DFT results

compound, space group, system, theory, remark, result
trigonal Al13Ti3O21, "P-3, no. 147", -, r²SCAN, -, elastic shear modulus 140 GPa; Young's modulus (Y) 350 GPa
β-tellurium trioxide, -, -, r2SCAN+rVV10, -, elastic shear modulus 117 GPa; Young's modulus (Y) 265 GPa
I4/mmm Li2CN2(101) on P42/mnm TiO2(101), -, -, r2SCAN+rVV10 with HSE06 band edges, -, valence band step from TiO2 to Li2CN2 0.711 eV; conduction band step from TiO2 to Li2CN2 2.25 eV
Pbam PbZrO3(001) on Fddd SrN6(001), -, -, r2SCAN+rVV10, -, W_sep 0.902 J m-2; shortest nearest-neighbour distance across the interface 2.40 Å; dipole-induced potential shift at the interface -1.08 eV
rhombohedral La3Ti4O12, "R-3c, no. 167", -, r²SCAN, -, ΔEf -3.6 eV per atom
trigonal Zn2Mn3Cr3VSbS8, "P31m, no. 157", -, r²SCAN, -, crystal density 4.71 g cm⁻³; crystal binding energy relative to isolated atoms 3.77 eV per atom; Fermi-level density of states 0.103 per eV per atom
hexagonal tungsten mononitride, "P-6m2, no. 187", -, r²SCAN, the crystal is unstable, energy released upon reaction with solid Ni 0.72 eV per Ni atom
Ge0.9375Sn0.0625/GaAs0.6875Sb0.3125 on GaAs(110), -, -, HSE06 + spin-orbit coupling, this method failed a lab check: barrier for electrons, conduction band step from Ge0.9375Sn0.0625 to GaAs0.6875Sb0.3125 0.197 eV
potassium bromide (100) (Fm-3m)/Ag2GeS3(110) (Cmc21) interface, -, -, r2SCAN+rVV10, -, W_sep 0.300 J m-2; shortest nearest-neighbour distance across the interface 2.83 Å; dipole-induced potential shift at the interface -1.98 eV
ThNi4Al, Cmmm, "(110) surface, no spin", r²SCAN, -, surface formation energy 1.9 J m-2
zinc-blende gallium phosphide, "F-43m, no. 216", -, G0W0@r2SCAN (with r2SCAN's spin-orbit coupling added), -, smallest direct bandgap in single-shot GW (G₀W₀) with spin–orbit effects 2.86 eV; calculated energy difference between the lowest direct and fundamental quasiparticle gaps (G₀W₀ including spin–orbit coupling) 0.47 eV
osmium(10-10) (P63/mmc)/magnesium oxide (100) (Fm-3m) interface, -, -, r2SCAN+rVV10, this method failed a lab check: work of separation, W_sep 1.06 J m-2
Th2Hf2Cu2O, I4/mmm, -, r²SCAN, -, ΔEf -0.8 eV per atom
scandium chloride (0001) (R-3)/Ca2Pt3O8(0001) (R-3m) interface, -, -, r2SCAN+rVV10, -, W_sep 0.387 J m-2; shortest nearest-neighbour distance across the interface 3.08 Å; dipole-induced potential shift at the interface 1.29 eV
alumina(11-23) (R-3c)/boron nitride (100) (F-43m), -, -, r2SCAN+rVV10 with HSE06 band edges, -, valence band step from BN to Al2O3 -3.13 eV; conduction band step from BN to Al2O3 -0.722 eV
MgInF3, Pm-3m, -, r2SCAN+rVV10, -, ΔEf -3.0 eV per atom
orthorhombic AgAu8In2, "Immm, no. 71", -, r²SCAN, -, crystal density 15.23 g cm⁻³; decomposition energy (negative if stable) 7 meV/atom; crystal binding energy relative to isolated atoms 3.30 eV per atom; Fermi-level density of states 0.34 per eV per atom
barium titanate (11-20) (R3m)/magnesium germanide (111) (Fm-3m), -, -, r2SCAN+rVV10 with HSE06 band edges, -, valence band step from Mg2Ge to BaTiO3 -3.58 eV; conduction band step from Mg2Ge to BaTiO3 -0.337 eV
sodium chloride (110) (Fm-3m)/BaSiN2(010) (Cmce), -, -, r2SCAN+rVV10 with HSE06 band edges, -, valence band step from BaSiN2 to NaCl -4.09 eV; conduction band step from BaSiN2 to NaCl -1.54 eV
"silver(100) (Fm-3m)/beryllium oxide (11-20) (P63mc) interface, lattice match 2", -, -, r2SCAN+rVV10, -, shortest nearest-neighbour distance across the interface 2.78 Å; dipole-induced potential shift at the interface 0.742 eV
"molybdenum phosphide (10-11) (P-6m2)/cadmium oxide (100) (Fm-3m) interface, lattice match 2", -, -, r2SCAN+rVV10, -, shortest nearest-neighbour distance across the interface 2.14 Å; dipole-induced potential shift at the interface 0.528 eV
Fm-3m Ir(111) on Fm-3m LaSb(100), -, -, r2SCAN+rVV10, -, W_sep 2.71 J m-2; shortest nearest-neighbour distance across the interface 2.66 Å; contact potential difference Φ(Ir) − Φ(LaSb) 1.72 eV
barium titanate (100) (Amm2)/Bi2TeO5(100) (Aem2) interface, -, -, r2SCAN+rVV10, -, W_sep 1.28 J m-2; shortest nearest-neighbour distance across the interface 2.08 Å
titanium nitride (100) (Fm-3m)/hafnium nitride (100) (Fm-3m) interface, -, -, r2SCAN+rVV10, -, W_sep 1.35 J m-2; shortest nearest-neighbour distance across the interface 2.34 Å; contact potential difference Φ(TiN) − Φ(HfN) 0.658 eV